Calculated properties

## PdAl2 (space group Fm-3m)
WC results
remark: doubtful
density of states within about 0.4 eV of the Fermi level: 0.342 states/eV per atom

## AuCu (space group C2/m)
DFT-LDA results
density of states within about 0.4 eV of the Fermi level: 0.292 states/eV per atom

## TaTi2N3 (space group P63mc), on the lattice of TaW2N3
MS1 results
density of states within about 0.4 eV of the Fermi level: 0.464 states/eV per atom
spin polarisation near the Fermi level: -2.03 %
largest spin moment on one atom: 0.433 μB

## Y4Hf3ZrAs4 (space group C2/m)
HISS results
density of states within about 0.4 eV of the Fermi level: 0.677 states/eV per atom

## TaB2F8 (space group C2/m)
r2SCAN+D3(BJ) results
density of states within about 0.4 eV of the Fermi level: 0.423 states/eV per atom

## NiPt3Cu8 (space group P-3m1)
DFT-LDA results
density of states within about 0.4 eV of the Fermi level: 0.447 states/eV per atom

## Cu3Al2NiO6 (space group C2/m)
GGA-PBEsol results
remark: doubtful: it relaxed to a cell whose proportions differ from the given one's by over 8%
density of states within about 0.4 eV of the Fermi level: 0.264 states/eV per atom
spin polarisation near the Fermi level: 76.77 %
shear modulus (Hill average): 47.54 GPa
Young's modulus (Hill average): 131.1 GPa
highest zone-centre vibration of the computed cell: 721.8 cm⁻¹
largest spin moment on one atom: 0.851 μB

## copper germanium sulphide (Cu2GeS3) (space group P31m)
revTPSS results
density of states within about 0.4 eV of the Fermi level: 0.382 states/eV per atom

## CdHg3Bi4As4 (space group P3m1)
r2SCAN+SOC results
density of states within about 0.4 eV of the Fermi level: 0.347 states/eV per atom
energy of mixing from HgBiAs and CdBiAs in the P3m1 structure: 2.217 meV/atom

## Rb2TaF4 (space group I4/mmm), on the lattice of Rb2VF4
GGA-PBEsol results
density of states within about 0.4 eV of the Fermi level: 0.623 states/eV per atom
highest zone-centre vibration of the computed cell: 561.4 cm⁻¹

## Zr3PtSe8 (space group P-3m1), at 6 GPa
r2SCAN+rVV10 results
density of states within about 0.4 eV of the Fermi level: 0.168 states/eV per atom

## Cr2Te3Se (space group P21)
GGA-PBEsol results
density of states within about 0.4 eV of the Fermi level: 0.572 states/eV per atom
spin polarisation near the Fermi level: -4.53 %
shear modulus (Hill average): 46.61 GPa
Young's modulus (Hill average): 115.1 GPa
highest zone-centre vibration of the computed cell: 259.2 cm⁻¹
largest spin moment on one atom: 2.682 μB

## Ca4La4IrRu (space group I4/mmm)
GGA-PBEsol results
density of states within about 0.4 eV of the Fermi level: 0.961 states/eV per atom
shear modulus (Hill average): 18.65 GPa
Young's modulus (Hill average): 48.22 GPa
highest zone-centre vibration of the computed cell: 216.6 cm⁻¹
Poisson's ratio (Hill average): 0.293
longitudinal speed of sound in a polycrystal: 3.641 km/s

## Ni4In5Sn3 (space group P-43m)
r²SCAN results
density of states within about 0.4 eV of the Fermi level: 0.347 states/eV per atom
highest zone-centre vibration of the computed cell: 196.7 cm⁻¹

## BaCaSnBi (space group Pmmm)
r2SCAN+SOC results
density of states within about 0.4 eV of the Fermi level: 0.482 states/eV per atom

## Ti4TaV3C4 (space group R3m)
r²SCAN results
density of states within about 0.4 eV of the Fermi level: 0.748 states/eV per atom

## MnNiO2 (space group Cmmm), on the lattice of MgNiO2
r²SCAN results
density of states within about 0.4 eV of the Fermi level: 0.466 states/eV per atom
spin polarisation near the Fermi level: 19.83 %
highest zone-centre vibration of the computed cell: 558.3 cm⁻¹
largest spin moment on one atom: 4.210 μB

## VMoSiGe3 (space group Cm)
r²SCAN results
density of states within about 0.4 eV of the Fermi level: 0.350 states/eV per atom
highest zone-centre vibration of the computed cell: 338.1 cm⁻¹
energy of mixing from VMoSi4 and VMoGe4 in the C2/m structure: 19.55 meV/atom

## LiZn2GaAl (space group F222)
DFT-LDA results
density of states within about 0.4 eV of the Fermi level: 0.337 states/eV per atom

## Pd2AuSn2 (space group C2/m)
rev-vdW-DF2 results
density of states within about 0.4 eV of the Fermi level: 0.307 states/eV per atom

## Cu3AsSe4 (space group I-42m)
r²SCAN results
density of states within about 0.4 eV of the Fermi level: 0.340 states/eV per atom

## Ca4Au4AsP3 (space group Fmm2)
AM05 results
density of states within about 0.4 eV of the Fermi level: 0.252 states/eV per atom
energy of mixing from CaAuAs and CaAuP in the P-6m2 structure: 0.300 meV/atom

## TiNbVBi (space group I4/mmm)
HSE results
density of states within about 0.4 eV of the Fermi level: 0.511 states/eV per atom
highest zone-centre vibration of the computed cell: 260.2 cm⁻¹
energy of mixing from Ti2VBi and Nb2VBi in the P4/mmm structure: -11.81 meV/atom

## FePt2 (space group C2/m)
BEEF-vdW results
density of states within about 0.4 eV of the Fermi level: 0.814 states/eV per atom
spin polarisation near the Fermi level: -32.09 %
largest spin moment on one atom: 3.050 μB